Simulation summary

reaction Ir(hfac)(CO)2* + O* → Ir(CF3C(O)CC(CF3)O)(CO)2* + OH* on Ir(111) precovered with 5.0 O per nm², 1.61 nm² cell, hfac: hexafluoroacetylacetonate / rev-vdW-DF2 (remark: this method missed its lab check on clean surfaces' barriers; the clean surface's cell may differ in width) / energy of the transition state less that on the clean surface, both relative to the gas 1.10 eV
the reaction H2O* + Cl* → HCl* + OH* on Mo(110) precovered with 8.9 Cl per nm², 1.12 nm² cell / RPBE//rev-vdW-DF2 (remark: the layer rearranges into a higher form than its reference, and a lower one may exist; it binds differently on the clean surface; the clean surface's value is doubtful) / energy of the transition state less that on the clean surface, both relative to the gas 1.79 eV
CH₃CH₂OH* → CH₃CHOH* + H* on Ru(0001) with 1.3 2,4-dimethylpentadienyl ligands per nm² preadsorbed, 1.59 nm² cell, dmpd: 2,4-dimethylpentadienyl / rev-vdW-DF2 (remark: this method missed its lab check on clean surfaces' barriers; the clean surface's cell may differ in width) / energy of the transition state less that on the clean surface, both relative to the gas 0.18 eV
the reaction HCOOH* → CHOH* + O* on Rh(111) precovered with 1.3 acac per nm², 1.57 nm² cell, acac: acetylacetonate / rev-vdW-DF2 (remark: this method missed its lab check on clean surfaces' barriers; the barrier may be too high, as the path starts above the reactants' lowest state; the clean surface's value is doubtful; the clean surface's cell may differ in width) / energy of the transition state less that on the clean surface, both relative to the gas -0.09 eV